DFT results

We ran PBEsol on the (101) face of ThCr2Si2-type BaRu2As2 (11.8 Å film) and found that its E_surf is 1.41 J/m^2.
When the (001) face of B33 ZrNi (Cmcm, orthorhombic) (8.1 Å film) is calculated with PBEsol (remark: doubtful: it includes the strain energy of another functional's geometry), the E_surf is 2.35 J/m^2.
When the (10-10) face of TaNb2C3 (P-3m1, trigonal) (10.9 Å film) is calculated with PET-OMat-S (machine-learned potential), the E_surf is 2.90 J/m^2.
When the (11-20) face of Ga2AlPAs2 (P3m1, trigonal) (7.9 Å film) is calculated with LDA (remark: doubtful: it includes the strain energy of another functional's geometry), the E_surf is 0.88 J/m^2.
When the (110) surface of SrCaPCl (P4/mmm) (6.1 Å film) is calculated with PBEsol, the E_surf is 0.34 J/m^2.
When the (11-20) face of WMoN2 (P3m1, trigonal) (7.3 Å film) is calculated with PBE (remark: doubtful: it includes the strain energy of another functional's geometry), the E_surf is 1.27 J/m^2.
We ran r2SCAN on the (110) face of B2 AgCd (7.0 Å film) and found that its E_surf is 0.78 J/m^2.
When the (11-20) surface of AgAl (R-3m) (5.8 Å film) is calculated with optB88-vdW, the E_surf is 0.85 J/m^2.
When the (0001) face of CoCu2 (P-3m1, trigonal) (6.3 Å film) is calculated with PET-OMat-S (machine-learned potential), the E_surf is 1.51 J/m^2.
We ran r2SCAN on the (111) face of Pt3Hg (Pm-3m, cubic) (6.9 Å film) and found that its E_surf is 1.15 J/m^2.
We ran PET-OMat-S (machine-learned potential) on the (100) face of orthorhombic copper germanium selenide (8.1 Å film) and found that its E_surf is 0.27 J/m^2.
We ran PBEsol on the (010) surface of RuAs4 (P21/c) (7.6 Å film) (remark: doubtful: it includes the strain energy of another functional's geometry) and found that its E_surf is 1.36 J/m^2.